First-principles data

We ran DD-RSH-CAM on a Nb substitutional on Sc (NbSc) in Al7N8Sc (Cm) (ordered alloy) and found that its distance between Nb and its nearest neighbor N in the +2 charge state is 1.92 Å, its magnitude of the Nb displacement from its lattice site for defect charge +2 is 0.01 Å, its distance between Nb and its nearest neighbor N in the +1 charge state is 1.95 Å, its magnitude of the Nb displacement from its lattice site for defect charge +1 is 0.09 Å, its distance between Nb and its nearest neighbor N in the 0 charge state is 2.03 Å and its magnitude of the Nb displacement from its lattice site for defect charge 0 is 0.20 Å.